K2Ti2O5 (potassium dititanate) [#12] by GGA-PBEsol → mean atomic volume 15.4 Å³/atom